When rearranged fluorinated wurtzite ZnO(10-10) with surface F, after HF adsorption to a coverage of 4.5 nm⁻² (1.34 nm² cell) is calculated with r2SCAN+rVV10 (remark: a rebuilt layer, which a real surface needn't reach), the avg. Bader partial charge prior to modification, surface O binding 1 added H is -1.27 e, the mean net atomic charge (Bader) after modification, surface O with 1 added H neighbours is -1.25 e, the average backbond length to Zn before the modification for surface O bound to 1 of the added H (intact backbonds only) is 1.944 angstrom and the ⟨d(O–Zn)⟩ of the intact back bonds after modification for surface O bonded to 1 of the added H atoms is 2.019 angstrom.

We ran transition-state theory on optB88-vdW//r2SCAN+rVV10 on (cyclopentadienyl)trimethoxohafnium adsorbed on model SiOCH: methylated a-SiO2, 2.8 Si-CH3 nm⁻², 1.4 OH nm⁻² (1.45 nm² cell, gas at 10 Pa) (remark: not checked against measurements; one patch of a glass that a learned potential made; the slab may have a lower form) and found that its common logarithm of the fraction of sites occupied by the intact molecule at equilibrium at 250 °C, disregarding reactions is -7.0.

When an F atom (bonded to 2 Hf of the surface) of reacted XeF2 (split into Xe (with no bond to the surface) and 2 × F (on Hf)) on amorphous HfO2 surface at a coverage of 6.7 OH per nm² (coverage 0.84 per nm²) is calculated with r2SCAN+rVV10 (remark: one small patch, and a learned potential made the glass; other products may be lower), the closest F–Hf contact distance to the surface is 2.13 angstrom, the d_max(F–Hf) to the surface is 2.28 angstrom and the height relative to the topmost heavy atom of the surface before adsorption is -2.5 angstrom.

When the gas-phase reaction CH3C(CH3)NC(CH3)O → CH3C(CH3)N + CH3CO is calculated with ωB97M(2)//PBE0-D3(BJ) (remark: not checked against measurements), the enthalpy of reaction at 298 K is 323.1 kJ/mol.

We ran r2SCAN+rVV10//rev-vdW-DF2 on NH3* on Ru(10-15) (1.35 nm² cell) (remark: at best metastable in rev-vdW-DF2; the program warned about an electronic state) and found that its coverage-averaged adsorption energy at 8.9/nm², per adsorbate, negative when stable is -0.73 eV.

We ran RPBE//rev-vdW-DF2 on the reaction TaCp(CO)* → Ta(Cp)* + CO* on N-terminated ε-TaN(10-11) (remark: an earlier saddle may be higher) and found that its activation energy from the adsorbed reactant is 1.26 eV.

We ran r²SCAN on an O atom (bonded to 3 Ga at 1.84 to 1.96 Å) in melt-quenched amorphous InGaZnO4 (quench rate 270 K/ps) (defect-free, quenched sample 3) (remark: such values missed their lab check; a learned potential made the glass) and found that its ¹⁷O NMR quadrupolar coupling parameter C_Q is 6.61 MHz and its η_Q is 0.26.

When H2 adsorbed on amorphous Al2O3 with 7.2 OH per nm², carrying the product of Mo(cht)(CO)3 → Mo(cht)(CO)2* + CO (1.11 nm² cell, gas at 10 Pa) is calculated with transition-state theory on r2SCAN+rVV10 (remark: not checked against measurements; one patch of a glass that a learned potential made; the slab has a lower form), the common logarithm of the fraction of sites occupied by the intact molecule at equilibrium at 250 °C, disregarding reactions is -7.7.

We ran rev-vdW-DF2 on Ni(CH2CHCH)Cp adsorbed on Si-terminated NiSi2(111) (remark: this method missed its lab check) and found that its formation energy, ΔE_form, using solid Ni, CH4 gas and H2 gas as references is 7.94 eV.

When Si(110):H with one H on every top-layer Si atom, plus 9.6 adsorbed H per nm² (1.25 nm² cell) is calculated with r2SCAN+rVV10 (remark: a rebuilt layer, which a real surface needn't reach), the mean Bader charge on the unmodified surface, lifted Si bonded to 1 added H is 0.67 e, the pre-modification mean bond distance of intact back bonds to Si for lifted surface Si coordinated by 1 added H is 2.344 angstrom and the average length of the intact Si–Si back bonds after surface modification, for a lifted surface Si bonded to 1 added H is 2.341 angstrom.

We ran ωB97M(2)//PBE0-D3(BJ) on the gas-phase reaction Sn(NiPr2)4 → Sn(NHiPr)(NiPr2)3 + propene (remark: not checked against measurements) and found that its enthalpy of reaction at 298 K is 27.7 kJ/mol.

When the surface reaction Mo((CH3)3CN)_ads → Mo_ads + (CH3)3CN_ads on Mo(110) is calculated with optB88-vdW//rev-vdW-DF2 (remark: the same calculation in rev-vdW-DF2 missed its lab check; a bond is so stretched that an adsorbate may be little more than its pieces; a ligand is bound by another atom than usual; the saddle has no imaginary mode on a rigid slab; the barrier may be far too high, as the path may not begin at the reactant's lowest pose), the activation energy from the adsorbed reactant is 0.59 eV.

We ran r2SCAN-D4//ωB97X-D3(BJ) on the gas-phase ion-pair formation e⁻ + P(OMe)2 → P(OMe)⁺ + OCH3⁻ + e⁻ (remark: not checked against measurements) and found that its thermodynamic threshold energy at 0 K is 10.04 eV.

We ran rev-vdW-DF2 on the (311) surface of CoSi2 in Fm-3m (outer planes as cut: Si/Si/Co/Si at depths of 0.0/0.8/1.2/1.6 Å) (remark: not checked against measurements) and found that its workfunction is 4.87 eV. Experimentally, CoSi2 (Fm-3m) has a work function of 4.55 eV (polycrystal).

We ran r²SCAN on an In atom (bonded to 6 O at 2.07 to 2.38 Å) in amorphous In-Ga-O with In:Ga = 3:1 (defect-free, quenched sample 2) (remark: such values missed their lab check, which had only other elements; a learned potential made the glass) and found that its quadrupole coupling constant C_Q of ¹¹⁵In is 113 MHz and its η_Q is 0.13.

We ran HSE06 ΔSCF on a C atom (bonded to 1 F at 1.43 Å and 3 Si at 1.88 to 1.90 Å; bonded to the added F; 0.8 Å into the 4H-SiC from the interface at the C face (000-1) of 4H-SiC) at a C dangling bond (backed by three Si) with added F (charge -2; 0.1 Å into the 4H-SiC from the interface at the C face (000-1) of 4H-SiC) in a stack of 4H-SiC/SiO2 heterostructure formed on the polar faces (model no. 3) (remark: atoms' shifts narrowly missed their lab check; one small model of the interface) and found that its C 1s core-level shift relative to the mean binding energy inside defect-free 4H-SiC is 1.10 eV.

We ran scalar-relativistic r2SCAN on an isolated pair of neutral Rb and Pb atoms (lowest electronic state found, positive if the Pb end is positive) and found that its μ(R = 2.4 Å) is -5.07 D, its μ(R = 2.6 Å) is -6.59 D and its μ(R = 2.8 Å) is -7.65 D.

When amorphous gallium zinc oxide (Ga:Zn = 5:1 in atomic ratio) with interstitial fluorine (at a site where it rests at charge -1 as a fluoride ion, with F bonded to Ga at 1.96 Å, Zn at 2.04 Å, Fermi level at the conduction band minimum, against ½F2) is calculated with DD-PBE0 (remark: a learned potential made the glass; not checked against measurements; one site in one model), the defect formation energy E^f[X^q] for q = -1 is -4.30 eV.

We ran r2SCAN+rVV10 on a free-standing (101) film of 4 cation layers cut from anatase (I41/amd) TiO2 (2×1 cell, with 2 × (O added as a peroxide) on each face per 39 Å² cell) (remark: not checked against measurements; these methods wrongly put other TiO2 phases below rutile) and found that its E_rel (refs. bulk P42/mnm rutile and free O2, 0 K) is 409.5 meV per cation and its ΔE_bulk of the parent crystal vs. rutile (P42/mnm) is -4.3 meV per cation.

When a hafnium–boron defect pair (Hf_Si–B_Si) in β-Si3N4 (charge -1, C1 but nearly Cs symmetry, local vibrational mode: the 3rd highest of 3, in a phonon gap) is calculated with r²SCAN (remark: may lie within the host's longitudinal optical band), the mode kinetic energy fraction on N at 1.58 Å from the defect B atom (higher value of 2 such neighbors) is 0.03 and the fractional contribution to the mode's kinetic energy from the smaller contributor of 2 nitrogen atoms 1.58 Å from the defect's boron is 0.03.

We ran r2SCAN-D4/SMD//B3LYP-D4 on the aqueous cleavage of the Ge-H bond of GeH(GeH3)2-H (a cluster model of germanium) by OH⁻ (no further explicit waters, etchant at 1 mol/L, direct path with no adduct) (remark: this method missed its lab check; the change with temperature is unreliable; rough, as its top isn't a saddle; with so few waters the separated reactants lie too high, so the etchant seems too reactive; ωB97M-V's barriers for Ge and SiGe are far above those from measured etch rates) and found that its per-bond log10 TST rate (rate in s⁻¹) for 1 M etchant at T = 80 °C is 0.7.

We ran GGA-PBEsol on the open [1-100] step on the (0001) surface of hexagonal Co in P63/mmc (unreconstructed, one layer high, from the vicinal (11-24) surface with terraces 2.5 Å wide, mean of two alternating steps, mean over the Co atoms with 11 neighbours within 2.92 Å) and found that its displacement u_⊥ from the bulk lattice site (normal to the vicinal plane, positive outwards) is 0.06 angstrom, its average change from bulk in the lengths of bonds to neighboring atoms is -0.3 %, its occupied d-band center relative to the Fermi level is -2.23 eV and its atomic magnetic moment is 1.62 μ_B.

When tetragonal PbCa in P4/mmm (r2SCAN structure) is calculated with LAK (remark: the lattice has imaginary phonons at 295 K in one or more functionals), the ρ₀λ product along a (constant mean free path approximation) is 11.2 ×10⁻¹⁶ Ω m², the ρ₀λ product along c (constant mean free path approximation) is 35.5 ×10⁻¹⁶ Ω m² and the ρλ product (constant mean free path, from the direction-averaged conductivity) is 14.5 ×10⁻¹⁶ Ω m².

When a surface Ti atom (bonded to 6 N; 2.3 Å below the surface's top heavy atom; one of 12 alike) of bare TiN(111), ending in Ti is calculated with r2SCAN+rVV10, the min. Ti-N bond distance is 2.11 angstrom and the maximum bond distance r_max(Ti–N) is 2.12 angstrom.